Computed values

formula	space group	theory	result
Ti2Sb	P4/nmm	r2SCAN meta-GGA	formation energy -0.53 eV/atom
C₂₂H₃₈N₂O₆S₂	P1̄	r2SCAN+rVV10	mean electron effective mass 12.00 m_e
Sn₂Ti₄C	I4/mmm	r2SCAN meta-GGA	interband ε2 (3 eV) 18; interband ε2 (5 eV) 12
Sr₆ScCrB₆O₁₈	R3̄	r2SCAN+U	effective density of valence states at 300 K 1.3e+21 per cm³; distance to the next valence band of its spin 0.00 eV; distance to the valence top of the other spin 0.54 eV
SnGaRh₂La	P4/nmm	r2SCAN meta-GGA	absorption of a small sphere in water (400 to 700 nm) 19 μm²/μm³; absorption of a small sphere in water (700 to 1350 nm) 7.3 μm²/μm³
CuFeRhS4	P4122	HSE06 hybrid DFT	computed band gap 0.19 eV
W₂LuCsO₈	P2/c	r2SCAN meta-GGA	shear modulus 31.0 GPa; Young's modulus 75.4 GPa; Poisson ratio 0.22; density 7.45 g/cm³; hydrostatic bulk modulus 36.1 GPa; universal anisotropy index 1.9
FeCoB	Fmmm	r2SCAN meta-GGA	mean Bader charge (Fe) 0.40 e; mean Bader charge (Co) 0.13 e; mean Bader charge (B) -0.54 e
Rb2NiPdCl6	Fm-3m	HSE06 hybrid DFT	sizes of the largest moments within atomic spheres (Ni) 1.59 μB; sizes of the largest moments within atomic spheres (Pd) 1.23 μB
Cr₂Al₁₆Y₇Ca₅Si₂O₄₈	P1	r2SCAN+U	net magnetic moment 0.04 μB/atom
Ga₅Pt₂Ca	Immm	r2SCAN meta-GGA	absorption of a small sphere in water (400 to 700 nm) 15 μm²/μm³; absorption of a small sphere in water (700 to 1350 nm) 4.2 μm²/μm³
Ga₂CuMg₈	C2/m	r2SCAN meta-GGA	shear modulus 22.6 GPa; Young's modulus 58.7 GPa; Poisson ratio 0.30; density 3.04 g/cm³; hydrostatic bulk modulus 48.7 GPa; universal anisotropy index 1.1